With r²SCAN+SOC, we obtain for the (100) surface of HfVB2 (space group Pmn21) (9.2 Å film) (remark: doubtful: it includes the strain energy of another functional's geometry) a surface energy of 3.22 J/m2.

Calculations on the (111) facet of HfRh<sub>3</sub> (space group Pm-3m) (slab thickness = 9.1 Å) with r²SCAN (remark: doubtful: it includes the strain energy of another functional's geometry) yield a surface energy of 2.24 J/m2.

With GGA-PBEsol, we obtain for the (100) facet of LiAgSe (space group P2<sub>1</sub>) (slab thickness = 8.2 Å) a surface energy of 0.44 J/m2.

Calculations on the (110) facet of Ta<sub>2</sub>O<sub>5</sub> (space group Cmmm) (slab thickness = 11.1 Å) with GGA-PBE yield a surface energy of 0.58 J/m2.